GGA-PBEsol predicts that the band of the Si-H stretch of SiH bonded to three Si (one mode per cell) at the reacting site after the step SiH4(g) → SiH3* + H* (at the two atoms of one dimer (bare Si and bare Si)) on (2×1) reconstruction of clean Si(001) (2.4 nm² cell) (remark: the product may have lower forms) has a harmonic wavenumber of 2088 cm-1.
rev-vdW-DF2 gives the band of the Si-O stretch of OH bonded to Si (mixed with the bend of OH bonded to Si; motion of the slab's own bonds; 4 modes per cell) at the reacting site before the step O-H* + Ru(EtCp)(dmpd) → O-Ru(EtCp)* + Hdmpd (dmpd = 2,4-dimethylpentadienyl) on hydroxylated α-cristobalite SiO2(101) (single silanols, 4.9 OH/nm²) (1.6 nm² cell) (remark: such values missed their lab check in r2SCAN+rVV10) a harmonic wavenumber (intensity-weighted mean) of 893 cm-1.